With PBEsol ΔSCF on r²SCAN+rVV10 geometries, we obtain for a surface Ru atom (bonded to 3 H and 9 Ru, and to Si of the adsorbate; 0.1 Å above the adsorbate-free surface's top heavy atom) beside intact adsorbed SiH3(NMe2) on Ru(0001) slab with H adatoms in threefold fcc sites at full monolayer coverage (adsorbed at an areal density of 0.99/nm²) (remark: its lab check passed, but had no case like this) a Ru 3d5/2 core-level binding energy relative to E_F (calibrated against one experimental peak) of 279.78 eV and an E_B(Ru 3d5/2) − E_B(substrate Ru 3d5/2) of -0.21 eV.